{"formula": "TaWN₂", "sg": "No. 174", "xc": "DFT (PBEsol)", "ρ_calc [g/cc]": 14.83, "nearest-neighbor distance averaged over all atoms [angstrom]": 2.062, "unit-cell parameter a [angstrom]": 5.138, "unit-cell edge length c [angstrom]": 5.770, "average of the 6 shortest interatomic distances from the W site [angstrom]": 2.135}
{"formula": "Al4PN3", "sg": "P-43m", "xc": "DFT (PBEsol)", "ρ_calc [g/cc]": 2.975, "nearest-neighbor distance averaged over all atoms [angstrom]": 1.993, "unit-cell parameter a [angstrom]": 4.657, "average of the 4 shortest interatomic distances from the N site [angstrom]": 1.963}
{"formula": "Ta3Mo2", "sg": "Fmmm", "xc": "DFT (PBEsol)", "ρ_calc [g/cc]": 14.66, "nearest-neighbor distance averaged over all atoms [angstrom]": 2.719, "unit-cell parameter a [angstrom]": 3.206, "cell parameter along the b axis [angstrom]": 4.607, "unit-cell edge length c [angstrom]": 22.54, "average of the 8 shortest interatomic distances from the Ta site [angstrom]": 2.809}
{"formula": "α-Ge₃N₄", "xc": "DFT (PBEsol)", "ρ_calc [g/cc]": 5.211, "nearest-neighbor distance averaged over all atoms [angstrom]": 1.836, "unit-cell parameter a [angstrom]": 8.230, "unit-cell edge length c [angstrom]": 5.951, "average of the 4 shortest interatomic distances from the Ge site [angstrom]": 1.843, "lab value": "density = 5.25 g/cm³ (α), a = 8.196, c = 5.93 Å (α)"}
{"formula": "HgMgSe₂", "sg": "No. 156", "xc": "DFT (PBE)", "ρ_calc [g/cc]": 5.514, "nearest-neighbor distance averaged over all atoms [angstrom]": 2.635, "unit-cell parameter a [angstrom]": 4.348, "unit-cell edge length c [angstrom]": 7.040, "average of the 4 shortest interatomic distances from the Mg site [angstrom]": 2.616}
{"formula": "TaNbN2", "sg": "P-6m2", "case": "P-6m2 order with 62% unlike pairs", "xc": "DFT (PBEsol)", "ρ_calc [g/cc]": 11.77, "nearest-neighbor distance averaged over all atoms [angstrom]": 2.215, "unit-cell parameter a [angstrom]": 5.860, "unit-cell edge length c [angstrom]": 5.730}
{"formula": "CdAs", "sg": "No. 216", "xc": "DFT (PBE)", "ρ_calc [g/cc]": 5.428, "nearest-neighbor distance averaged over all atoms [angstrom]": 2.650, "unit-cell parameter a [angstrom]": 6.120, "smallest separation between any cadmium atom and another atom [angstrom]": 2.650, "lab value": "CdAs (orthorhombic, Pbca): density = 6.63 g/cm³"}
{"formula": "B2NP", "sg": "P-4m2", "xc": "DFT (PBEsol)", "ρ_calc [g/cc]": 3.211, "nearest-neighbor distance averaged over all atoms [angstrom]": 1.728, "unit-cell parameter a [angstrom]": 2.886, "unit-cell edge length c [angstrom]": 4.134, "average of the 4 shortest interatomic distances from the B site [angstrom]": 1.781}
{"formula": "Fe₃Ir₄In", "sg": "No. 47", "xc": "DFT (PBEsol)", "ρ_calc [g/cc]": 15.52, "nearest-neighbor distance averaged over all atoms [angstrom]": 2.576, "unit-cell parameter a [angstrom]": 3.048, "cell parameter along the b axis [angstrom]": 4.299, "unit-cell edge length c [angstrom]": 8.584, "average distance from the Ir site to its first coordination shell [angstrom]": 2.773}
{"formula": "4H-ZnSe", "sg": "P63mc", "xc": "DFT (PBE)", "ρ_calc [g/cc]": 5.087, "nearest-neighbor distance averaged over all atoms [angstrom]": 2.482, "unit-cell parameter a [angstrom]": 4.051, "unit-cell edge length c [angstrom]": 13.27, "average of the 4 shortest interatomic distances from the Se site [angstrom]": 2.483, "lab value": "ZnSe (cubic, F-43m): density = 5.266 g/cm³ (300 K)"}
{"formula": "Ga₄Bi₃P", "sg": "No. 215", "xc": "DFT (PBE)", "ρ_calc [g/cc]": 6.495, "nearest-neighbor distance averaged over all atoms [angstrom]": 2.589, "unit-cell parameter a [angstrom]": 6.210, "average of the 4 shortest interatomic distances from the Bi site [angstrom]": 2.764}
{"formula": "SrMgTi₂O₆", "sg": "No. 107", "xc": "DFT (PBE)", "ρ_calc [g/cc]": 3.744, "nearest-neighbor distance averaged over all atoms [angstrom]": 1.943, "unit-cell parameter a [angstrom]": 5.342, "unit-cell edge length c [angstrom]": 9.440, "average of the 12 shortest interatomic distances from the Mg site [angstrom]": 2.712}